Simulation summary

compound	space group	system	theory	result
zinc indium lead arsenide (ZnIn2PbAs4)	I-42m	-	DFT-r2SCAN	Poisson's ratio (Voigt–Reuss–Hill average) 0.282; v_L (polycrystal) 3.976 km s⁻¹; isotropic aggregate V_S 2.191 km s⁻¹; Debye temperature derived from elastic moduli 240.9 K
Cu2B2S3Se	Pc	-	AM05+U	median optical transition energy E_med 5.500 eV
orthorhombic AgCNS	Pnnm	-	TM	computed minimum direct band gap 2.368 eV
Ta2WVTe8	P3m1	+1.6% biaxial strain in the (0001) plane, other dimensions held	r2SCAN+rVV10	mean nearest-neighbour distance 2.776 angstrom; min. V–1NN distance 2.734 angstrom; longest V–X distance (X = first-shell neighbor) 2.735 angstrom
WTeO6	P6/mmm	-1.2% biaxial strain parallel to (11-20)	PET-OMat-S (machine-learned potential)	strain-induced change in total energy 5.744 meV per atom; avg. in-plane stress (+ = tension) -5.117 GPa
barium indium aluminum fluoride (BaInAlF6)	P312	-	DFT-r2SCAN	electron band mass 0.97 m₀
LiCdBN2	I-4m2	-	DFT-PBEsol	heat of formation -0.4 eV/atom
Cd2Al2SiGeO8F2	C2	-	DFT-HSE06	computed minimum direct band gap 4.451 eV; VRH shear modulus G 63.23 GPa; Young's modulus (Voigt–Reuss–Hill average) 164.3 GPa; Poisson's ratio (Voigt–Reuss–Hill average) 0.299; v_L (polycrystal) 6.542 km s⁻¹; isotropic aggregate V_S 3.502 km s⁻¹